DFT results

According to r2SCAN+rVV10, CaTh3P4 [No. 65] has a volume of 25.1 Å^3/atom.

At the strained cells' stresses (r2SCAN+rVV10) level, Sr3SbBO3 [No. 194] shows a P-wave modulus M as provided to AMSET of 113 GPa.

At the DFT (r2SCAN) level, Li2Cd5O5 [No. 12] shows a phonon mean free path at which the normalized cumulative κL reaches 0.5 (BTE with r2SCAN, T = 300 K) of 19.6 nm and a 4-phonon to total scattering rate ratio for heat-carrying modes (phonon BTE, r2SCAN, 300 K) of 11.0 %.

According to r2SCAN+rVV10, the TlSn2Se3(0001) surface [No. 164] has a workfunction of 3.83 eV.

At the at 0 K, r2SCAN level, InAl2N3 [No. 186] shows a largest linear electro-optic coefficient at constant strain of 1.18 pm/V, a clamped (n³r)_max of 14.5 pm/V and a highest ratio of constant-strain n³r to relative permittivity along the field of 1.47 pm/V.

According to r2SCAN with the gap of HSE06, with independent particles, CaSnF4 [No. 123] has a max. principal RI (λ = 450 nm) of 1.79.

According to DFT (r2SCAN), BiZrO4 [No. 13] has a magnetization M of 0.00 μB/atom.

According to DFT (r2SCAN), LiSnP [P63mc] has a formation enthalpy of -0.38 eV/atom.

At the DFT (r2SCAN) level, the Pr3Pd4Ge4(112) surface [No. 71] shows a workfunction of 3.74 eV.

According to hybrid DFT (HSE06), Ca3Ga2Ge2SiO12 [I41/acd] has a volume of 11.2 Å^3/atom.

At the rev-vdW-DF2 level, Pb4Sb3 [R-3m] shows a magnetization M of 0.00 μB/atom.

At the DFT (r2SCAN) level, Co4Ga3Ge [No. 146] shows a magnetization M of 0.40 μB/atom.